Simulation summary

- CoSi2, close-packed B-type step (triangular microfacet) on the (111) surface, unreconstructed fluorite lattice, single-height step modelled by a stepped (331) surface, terraces 7.6 Å across capped by a whole Si-Co-Si triple layer, third most favourable edge in PBEsol with chemical potentials halfway between their limits, 4-coordinate Co as the most undercoordinated atom, 1 Si atom missing per repeat compared with the bulk and terraces: GGA-PBEsol lowering of the step energy by relaxation (per period) 73 meV, number of missing neighbours per period (within 2.76 Å, beyond the terraces') 3.33, step period 3.76 Å, step height 3.07 Å
- Ru [P63/mmc, no. 194], ledge along [-12-10] characteristic of vicinal planes tilted towards (0001) from the (10-11) face, one-layer step derived from non-reconstructed vicinal (30-34), 15.6 Å terraces capped by a narrowly spaced plane pair, energetically preferred edge termination at the PBEsol level, its lowest-coordination site being Ru with 7 nearest neighbors: GGA-PBEsol lowering of the step energy by relaxation (per period) 78 meV, number of missing neighbours per period (within 3.15 Å, beyond the terraces') 1.38, step period 2.69 Å, step height 2.04 Å